{"compound": "gas-phase dissociation Ru(PhEt)(C4H6)⁻ → Ru(C4H6)⁻ + PhEt", "system": "PhEt: ethylbenzene, ligand: butadiene", "method": "ωB97M-V//ωB97X-D3(BJ)", "remark": "not checked against measurements; the ion is at best metastable", "dissociation energy at 0 K [eV]": 2.20}
{"compound": "gas-phase dissociation AlF3(PMe3)⁺ (in loosely held pieces) → AlF3⁺ + PMe3", "method": "ωB97M-V//ωB97X-D3(BJ)", "remark": "not checked against measurements", "dissociation energy at 0 K [eV]": 6.60}
{"compound": "gas-phase dissociation Sn(tBu)(NMe2)3⁺ → Sn(NMe2)3⁺ + tBu", "method": "ωB97M-V//ωB97X-D3(BJ)", "remark": "not checked against measurements", "dissociation energy at 0 K [eV]": 1.67}
{"compound": "gas-phase dissociation HfF2(NMe2)⁻ → HfF2 + NMe2⁻", "method": "ωB97M-V//ωB97X-D3(BJ)", "remark": "not checked against measurements; the spin-orbit correction may lower a closed shell slightly too much", "dissociation energy at 0 K [eV]": 4.06}
{"compound": "dissociation of gaseous YF2⁺ into YF and F⁺", "method": "ωB97M-V//ωB97X-D3(BJ)", "remark": "not checked against measurements", "dissociation energy at 0 K [eV]": 17.23}
{"compound": "gas-phase fragmentation of the rearranged CH2CHO⁺ cation to H⁺ and neutral CHCHO", "system": "parent molecule: vinoxy radical", "method": "ωB97M-V//ωB97X-D3(BJ)", "remark": "not checked against measurements; a species has a lower, rearranged form", "dissociation energy at 0 K [eV]": 9.11}
{"compound": "gas-phase dissociation GaMePh⁻ → GaMe + Ph⁻", "method": "ωB97M-V//ωB97X-D3(BJ)", "remark": "not checked against measurements", "dissociation energy at 0 K [eV]": 1.98}
{"compound": "dissociation of gaseous SnCl2(OH)⁺ into SnCl(OH) and Cl⁺", "method": "ωB97M-V//ωB97X-D3(BJ)", "remark": "not checked against measurements", "dissociation energy at 0 K [eV]": 6.27}
{"compound": "gas-phase dissociation AlMe3(NCMe)⁺ → AlMe3 + MeCN⁺", "system": "NCMe: acetonitrile", "method": "ωB97M-V//ωB97X-D3(BJ)", "remark": "not checked against measurements", "dissociation energy at 0 K [eV]": 4.91}
{"compound": "removal of one neutral fluorine atom from gaseous InH2F⁻ to leave InH2⁻", "method": "ωB97M-V//ωB97X-D3(BJ)", "remark": "not checked against measurements", "dissociation energy at 0 K [eV]": 4.59}
{"compound": "gas-phase dissociation tBuNHNH2⁺ → tBu⁺ + N2H3", "system": "parent molecule: tert-butylhydrazine", "method": "ωB97M-V//ωB97X-D3(BJ)", "remark": "not checked against measurements", "dissociation energy at 0 K [eV]": 2.14}
{"compound": "gas-phase dissociation c-Si6H12⁻ → H11Si6 (SMILES [SiH]1[SiH2][SiH2][SiH2][SiH2][SiH2]1) + H⁻", "system": "parent molecule: cyclohexasilane", "method": "ωB97M-V//ωB97X-D3(BJ)", "remark": "not checked against measurements", "dissociation energy at 0 K [eV]": 3.03}
{"compound": "gas-phase dissociation Ge(O)Me2⁻ → GeMe2 + O⁻", "method": "ωB97M-V//ωB97X-D3(BJ)", "remark": "not checked against measurements; a structure keeps a stray imaginary mode", "dissociation energy at 0 K [eV]": 3.85}
{"compound": "gas-phase dissociation Ru(allyl)2(cod)⁺ → Ru(allyl)2 + cod⁺", "system": "cod: 1,5-cyclooctadiene", "method": "ωB97M-V//ωB97X-D3(BJ)", "remark": "not checked against measurements; a ground state's spin is unsure", "dissociation energy at 0 K [eV]": 4.06}
{"compound": "dissociation of gaseous RuHF2⁺ into RuHF and F⁺", "method": "ωB97M-V//ωB97X-D3(BJ)", "remark": "not checked against measurements; a ground state's spin is unsure", "dissociation energy at 0 K [eV]": 11.65}
{"compound": "the gas-phase dissociation PbF⁺ → Pb + F⁺", "method": "ωB97M-V//ωB97X-D3(BJ)", "remark": "not checked against measurements; an atom's spin-orbit lowering may be too small", "dissociation energy at 0 K [eV]": 14.03}
{"compound": "the gas-phase dissociation SiMe2(iBu)⁺ → SiMe2 + iBu⁺ (rearranged)", "method": "ωB97M-V//ωB97X-D3(BJ)", "remark": "not checked against measurements", "dissociation energy at 0 K [eV]": 3.02}
{"compound": "the gas-phase dissociation TiClI⁻ → TiI⁻ + Cl", "method": "ωB97M-V//ωB97X-D3(BJ)", "remark": "not checked against measurements; a ground state's spin is unsure", "dissociation energy at 0 K [eV]": 5.15}
{"compound": "loss of H⁻ from gaseous CoHF⁻ to give CoF", "method": "ωB97M-V//ωB97X-D3(BJ)", "remark": "not checked against measurements; a ground state's spin is unsure; spin-contaminated", "dissociation energy at 0 K [eV]": 3.76}
{"compound": "dissociation of gaseous GeOBr2⁺ into GeBr2 and O⁺", "method": "ωB97M-V//ωB97X-D3(BJ)", "remark": "not checked against measurements", "dissociation energy at 0 K [eV]": 7.08}
{"compound": "gas-phase dissociation RhCp(CO)(OH2)⁺ → RhCp(OH2) + CO⁺", "method": "ωB97M-V//ωB97X-D3(BJ)", "remark": "not checked against measurements", "dissociation energy at 0 K [eV]": 9.89}
{"compound": "the gas-phase dissociation TiF3(NH2)⁻ → TiF2(NH2)⁻ + F", "method": "ωB97M-V//ωB97X-D3(BJ)", "remark": "not checked against measurements; a ground state's spin is unsure; spin-contaminated", "dissociation energy at 0 K [eV]": 6.39}
{"compound": "the gas-phase dissociation GeH2(PMe3)⁻ (in loosely held pieces) → GeH(PMe3)⁻ + H", "method": "ωB97M-V//ωB97X-D3(BJ)", "remark": "not checked against measurements; the ion is at best metastable; a dipole-bound anion wouldn't show in this basis", "dissociation energy at 0 K [eV]": 2.51}
{"compound": "gas-phase dissociation BCl2(NEt2)⁻ → BCl(NEt2)⁻ + Cl", "method": "ωB97M-V//ωB97X-D3(BJ)", "remark": "not checked against measurements; the ion is at best metastable; a dipole-bound anion wouldn't show in this basis", "dissociation energy at 0 K [eV]": 3.84}
{"compound": "dissociation of gaseous PH2(OH)⁺ into PH(OH) and H⁺", "method": "ωB97M-V//ωB97X-D3(BJ)", "remark": "not checked against measurements", "dissociation energy at 0 K [eV]": 7.53}
{"compound": "gas-phase dissociation GeMeEt⁺ → GeMe⁺ + C2H5", "method": "ωB97M-V//ωB97X-D3(BJ)", "remark": "not checked against measurements", "dissociation energy at 0 K [eV]": 1.75}
{"compound": "the gas-phase dissociation SnOF2⁻ → SnF2 + O⁻", "method": "ωB97M-V//ωB97X-D3(BJ)", "remark": "not checked against measurements", "dissociation energy at 0 K [eV]": 3.44}
{"compound": "the gas-phase dissociation CH2FO⁻ → HCOF + H⁻", "system": "parent molecule: fluoromethoxy radical", "method": "ωB97M-V//ωB97X-D3(BJ)", "remark": "not checked against measurements", "dissociation energy at 0 K [eV]": 2.13}
{"compound": "gas-phase dissociation AcOnBu⁻ (in loosely held pieces) → CH3CH2CH2CH2OCO + CH3⁻", "system": "parent molecule: butyl acetate", "method": "ωB97M-V//ωB97X-D3(BJ)", "remark": "not checked against measurements; the ion is at best metastable", "dissociation energy at 0 K [eV]": 3.75}
{"compound": "the gas-phase dissociation Si3H8⁻ → Si2H5⁻ + SiH3", "method": "ωB97M-V//ωB97X-D3(BJ)", "remark": "not checked against measurements; the ion is at best metastable", "dissociation energy at 0 K [eV]": 1.21}
{"compound": "the gas-phase dissociation Mo(NtBu)(NMe2)2⁻ → Mo(NtBu)(NMe2) + NMe2⁻", "method": "ωB97M-V//ωB97X-D3(BJ)", "remark": "not checked against measurements", "dissociation energy at 0 K [eV]": 3.30}
{"compound": "gas-phase cleavage of MoF(OH)⁺ into MoF and OH with charge retention on OH", "method": "ωB97M-V//ωB97X-D3(BJ)", "remark": "not checked against measurements", "dissociation energy at 0 K [eV]": 9.28}